Computed values

crystal & symmetry & case & method & result \\
\hline
KZnP & P6$_3$/mmc, #194 & neutral Zn vacancy (VZn), in-plane strain: -1% biaxial, plane: (0001), cell size: 24 atoms, μ$_i$ = μ$_i$(pure element) & DFT-PBE & formation energy 2.1 eV \\
(001) B1 MgS surface & - & t$_{film}$ = 15.7 Å & PW91 & electron affinity 2.7 eV \\